r2SCAN with hybrid band edges gives amorphous Sm0.6Al0.4O1.5 on 4H-SiC (remark: a learned potential made the glass; this method failed a lab check: barrier for electrons; 4f levels left out) a conduction band offset ΔE_c (positive if lower in the semiconductor) of 0.551 eV.
r2SCAN+rVV10 gives a film of Nb₂GaC(0001) (P6₃/mmc) on TiN(100) (Fm3̄m) an ideal work of separation of 2.98 J m⁻², a minimum distance across the interface d_min of 2.21 Å and a work function of the film minus that of the substrate of 2.08 eV.